Simulation summary

| Formula | Space group | System | Functional | Computed band-gap energy [eV] | measured |
|---|---|---|---|---|---|
| rock-salt OSr | Fm3̄m, no. 225 | at 10 GPa | SCAN | 3.7 | OSr (Fm-3m) at ambient pressure: band gap = 5.8 eV |
| Zn4S2SeTe | P3m1 | +3% uniaxial strain along [0001] | HSE06@PBE | 1.0 | - |
| GaAlBi2 | P3m1 | -4.5% uniaxial strain along [0001] | PW91 | 0.0 | - |
| Rb4PtPdF12 | R-3m | - | r2SCAN | 2.1 | - |
| FeB-type SiZr | - | +1.5% biaxial strain in the (001) plane | r2SCAN | 0.0 | unstrained SiZr (B27, Pnma): band gap = 0 eV (metallic, no gap) |
| strontium cadmium oxide (SrCdO₂) | P4/mmm, no. 123 | on the lattice of CaCdO2 | HSEsol+SOC | 1.6 | - |
| beryllium bromide (BeBr₂) | P3₁21, no. 152 | - | HSE06@PBE | 6.2 | - |
| Ti2WRu3 | Cmmm | - | PBE | 0.0 | - |
| M'-LuO₄Ta | P2/c, no. 13 | +3% biaxial strain in the (001) plane, other dimensions held | HSE06@PBE | 6.1 | - |
| lanthanum yttrium lutetium oxide (La₂YLuO₆) | P3m1, no. 156 | -1.5% biaxial strain in the (0001) plane | B3LYP | 6.1 | - |
| ordered Hf₀.₅Zr₀.₅O₂ | P4̄m2, no. 115 | +1.2% uniaxial strain along [001] | GW (G0W0 from PBE) | 5.9 | - |
| KLaSn2O6 | P4/mmm | +2.25% shear strain between [110] and [001] | PBEsol | 1.6 | - |
| F₂HTl | P4/mmm, no. 123 | - | PBE | 0.0 | - |
| Al₆AsP₅ | P3m1, no. 156 | +1% biaxial strain in the (0001) plane | PBEsol | 1.2 | - |
| ceria (CeO2) | Fm-3m | -0.5% biaxial strain in the (001) plane | HSE06 | 3.6 | unstrained CeO2 (Fm-3m): band gap = 3.2 eV (approximate value) |
| rock-salt MgS | Fm3̄m, no. 225 | +1% biaxial strain in the (001) plane | GW (G0W0 from PBEsol) | 4.1 | - |